DFT results

With r²SCAN, we obtain for Fe$_{6}$Si$_{6}$H (P3) a crystal density of 6.32 g/cm3, a ΔE vs. competing phases of 42 meV per atom, a cohesion energy of 4.70 eV atom⁻¹ and an electronic density of states at the Fermi level N(E$_{F}$) of 0.13 per eV per atom. With HSE06, we obtain for Ba$_{3}$Tb$_{4}$O$_{9}$ (P2$_{1}$) (remark: 4f levels left out) a theoretical minimum vertical gap between the valence and conduction bands of 4.68 eV. Calculations on Mg$_{6}$GaO$_{8}$ (Fm$\bar{3}$m) with r²SCAN yield a formation energy per atom of -2.65 eV atom⁻¹. With r²SCAN, we obtain for La$_{2}$AlBr$_{3}$ (P$\bar{3}$m1) a bulk modulus of 17 GPa. Calculations on Cu2HgSnTe4 (I-4) with derived from Boltzmann transport at a constant relaxation time (r2SCAN's bands fitted to HSE06's, with spin-orbit coupling), and from Boltzmann transport with scattering in proportion to the density of states (r2SCAN's bands fitted to HSE06's, with spin-orbit coupling) yield a zero-doping Seebeck coefficient α at 300 K on which the constant-τ and τ⁻¹ ∝ DOS models agree of -158 uV/K. Calculations on ZrAgBi (P4/nmm) with rev-vdW-DF2 yield a bulk modulus of 86 GPa. With r²SCAN, we obtain for the (103) surface of BaBi3O4SeCl (P4/nmm) a surface energy σ of 0.40 J/m2. Calculations on Hf$_{5}$OsGe$_{3}$ (P6$_{3}$/mcm) with PBEsol yield a bulk modulus of 138 GPa. With r²SCAN, we obtain for Sc$_{3}$B$_{3}$N(0001) surface (P$\bar{3}$m1) a surface energy σ of 1.63 J/m2. With r²SCAN, we obtain for Be$_{3}$SeS$_{2}$ (Cc) a r2SCAN-BTE phonon thermal conductivity at 300 K, maximised over all directions of 56.94 W m-1 K-1. With Boltzmann transport at a constant relaxation time (r2SCAN's bands fitted to HSE06's, with spin-orbit coupling), we obtain for ZnGaAlGeN$_{4}$ (Pc) (temperature: 300, bands: hse06, doping: 19) a thermoelectric power from the band structure alone for 10¹⁹ electrons/cm³ at 300 K of -138 uV/K, an electron inertial (conductivity) effective mass at 300 K for n = 10¹⁹ cm⁻³ of 0.26 m_e, a N$_{v}$*K* (n-type, 10¹⁹ cm⁻³, 300 K) of 1.0, a maximum n-type power factor at 300 K (τ = 10 fs) of 2.1 μW/(cm K²), a maximum n-type power factor along the best axis at 300 K (τ = 10 fs) of 2.2 μW/(cm K²) and a peak σS² along the most favorable axis relative to σS² along the least favorable axis at equal n-type doping (300 K) of 1.1. Calculations on Sr$_{3}$Ti$_{2}$Ge(BO$_{3}$)$_{6}$ (P$\bar{1}$) with a fit to the RPA's screening (on r2SCAN's bands) yield a reciprocal screening length of 1.42 Å⁻¹.